Simulation summary

We ran r2SCAN-D4//ωB97X-D3(BJ) on the gas-phase protolysis Ru(MeCp)2 + HCl → Ru(MeCp)Cl + MeCpH (MeCpH: 1-methylcyclopentadiene) (remark: the same calculation in ωB97M-V missed its lab check on transition metals' reaction enthalpies) and found that its enthalpy change from reactants to products at 298 K is 181.0 kJ/mol.

We ran r2SCAN-D4//ωB97X-D3(BJ) on the gas-phase reaction of WBr5 with (CH3)3CNH2 to form W((CH3)3CNH)Br4 by proton transfer and HBr elimination (remark: the same calculation in ωB97M-V missed its lab check on transition metals' reaction enthalpies; strong spin-orbit coupling is left out) and found that its enthalpy change from reactants to products at 298 K is -10.2 kJ/mol.

When the gas-phase reaction MoO2Br2 + Si(OH)3(Si(OH)3) → MoO2(Si(OH)3)Br + SiBr(OH)3 (second reactant: a molecular model of an oxygen vacancy, which is an Si-Si bond; surface modeled: silica) is calculated with CCSD(T)//ωB97X-D3(BJ) (remark: not checked against measurements; a species has a lower, rearranged form), the enthalpy change from reactants to products at 298 K is 9.9 kJ/mol.

When the gas-phase ligand exchange ReF6 + AlI3 → ReF5I + AlFI2 is calculated with r2SCAN-D4//ωB97X-D3(BJ) (remark: not checked against measurements; strong spin-orbit coupling is left out), the enthalpy change from reactants to products at 298 K is -26.3 kJ/mol.